Simulation summary

According to rev-vdW-DF2, (NH4)2HfBr6 (space group Fm-3m) has a theoretical energy gap of 3.01 eV.